When tetragonal Ru$_2$Ni$_4$Al$_3$Ge$_3$ [I4/mmm, no. 139] is calculated with r²SCAN (remark: doubtful: the cell and its end members may not have kept one structure), the formation energy referenced to the P4/mmm phases of RuNi$_2$Al$_3$ and RuNi$_2$Ge$_3$ is -25.58 meV atom⁻¹.
When Ru2Ni4AlGe5 [I4/mmm] is calculated with DFT-LDA (remark: doubtful: it includes the strain energy of another functional's geometry), the formation energy referenced to the P4/mmm phases of RuNi$_2$Al$_3$ and RuNi$_2$Ge$_3$ is -8.137 meV atom⁻¹.